| Compound | Case | Theory | Remark | Result |
|---|---|---|---|---|
| amorphous InGaZnO4 | O atom (bonded to 1 In and 3 Ga; 3.21 Å from the defect) at an O vacancy holding one H (charge +1; as H on metal; the missing O was bonded to 2 Ga and 1 Zn; nearest metals Ga at 1.8 Å, Zn at 2.0 Å, Ga at 2.8 Å, Zn at 3.2 Å and In at 3.3 Å) | r2SCAN meta-GGA | not checked against measurements; a learned potential made the glass; without the cell's charged background, about 0.2 eV higher per unit of positive charge; with the core hole its sign may differ | O 1s binding energy shift in the initial-state approximation, relative to the O mean in the pristine film 0.05 eV; O 1s binding energy shift in the initial-state approximation, relative to the same atom without the defect -0.29 eV |
| the gas-phase reaction Sc(guan)3 → Sc(guan)2 + guan | guan: N,N'-diisopropyl-2-dimethylamidoguanidinato | ωB97M-V//PBE0-D3(BJ) | not checked against measurements; the functionals disagree widely | reaction enthalpy for bond cleavage at 298 K 482.4 kJ/mol; Gibbs energy change on reaction at 298 K and 1 bar 400 kJ/mol; Gibbs energy change on reaction at 500 K and 1 bar 344 kJ/mol; Gibbs energy change on reaction at 700 K and 1 bar 290 kJ/mol |
| rutile TiO2 with 2 Al for Ti and 1 O vacancy in 16 formula units | lowest arrangement found, (100) film at -2% biaxial strain, space group Cm, the ideal rutile cell's axes | GGA-PBEsol | the same calculation in r2SCAN+rVV10 missed its lab check; the rutile cell can't hold a distortion that may lower it; the cell is polar, so this may be a frozen ferroelectric's response; r2SCAN+rVV10 missed a lab check of how strain shifts anatase's soft mode; undoped rutile TiO2 comes out much too soft | a-axis soft-mode frequency 73 cm-1; soft-mode frequency ω$_s$ in the b direction 73 cm-1; soft-mode wavenumber along c 66 cm-1; soft-mode fraction of the ionic dielectric constant along a 0.56; relative weight of the soft mode in the phonon part of the permittivity (E ∥ b) 0.47; fraction of the c-axis ionic permittivity due to the soft mode 0.69 |
| gas-phase reaction Ru(C2H5)Cp(CO)2 + SiH(NH2)3 → RuH(C2H5)(CO)2 + Si(NH2)3(cyclo[CHCHCHCHCH]) | second reactant: a molecular model of a hydride on nitride; surface modeled: silicon nitride | transition-state theory with Eckart tunneling on PBE0-D3(BJ)//ωB97X-D3(BJ) | not checked against measurements; another of the model's groups binds in the highest saddle, which may lie too low | log₁₀ of the rate coefficient in cm³ molecule⁻¹ s⁻¹ at 100 °C in the high-pressure limit -36.6; log₁₀ of the rate coefficient in cm³ molecule⁻¹ s⁻¹ at 200 °C in the high-pressure limit -32.4; log₁₀ of the rate coefficient in cm³ molecule⁻¹ s⁻¹ at 300 °C in the high-pressure limit -29.7; log₁₀ of the rate coefficient in cm³ molecule⁻¹ s⁻¹ at 400 °C in the high-pressure limit -27.8 |
| pristine p(2×2)-reconstructed Si(100) with buckled dimers | Cl atom (bonded to Si, and to Si of the surface) of intact adsorbed SiMe2Cl2, adsorbed at a surface density of 0.85 × 10¹⁴ per cm² | r2SCAN ΔSCF on r2SCAN+rVV10 geometries | its lab check passed, but had no case like this; at best metastable, as a reacted form is lower | Cl 2p3/2 BE (vs. E$_{vac}$ of the adsorbate-free surface, one-point calibration to experiment) 205.53 eV |
| freestanding (100)-oriented film of θ-phase Al$_2$O$_3$ (C2/m, 6 cation layers thick) | indexing cell: 11.8 × 2.9 × 5.6 Å, adsorbates: none | r2SCAN+rVV10 | not checked against measurements | average bond length in cation layer 1 from the surface (averaged over both surfaces) 1.839 Å; average bond length in cation layer 2 from the surface (averaged over both surfaces) 1.848 Å; average bond length in cation layer 3 from the surface (averaged over both surfaces) 1.851 Å |
| initially bare Al(100), after adsorbing 0.8 H per nm² | 1.27 nm² cell | r2SCAN+rVV10 | - | initial mean Bader charge of surface Al later bonded to 1 added H 0.00 e; mean Bader charge of surface Al bonded to 1 added H, after modification 0.47 e; starting mean length of the surviving Al–Al back bonds at surface Al to which 1 added H will be bonded 2.839 Å; mean Al–Al back-bond length after modification, intact back bonds of surface Al bonded to 1 added H 2.848 Å |
| monoclinic gallium sesquioxide | Mn dopant on a Ga site (MnGa), charge 0, spin 2, on the Ga site with 6 O at a mean 2.00 Å, about C1 symmetry, nucleus: Ga with 6 O at 1.90 to 2.13 Å, 3.06 Å from the atom with the most spin | HSE06 hybrid DFT | the isotropic part lacks core polarization | A$_{iso}$(⁶⁹Ga) 8.50 MHz; ⁶⁹Ga anisotropic hyperfine parameter b (A∥ = a + 2b) 0.69 MHz |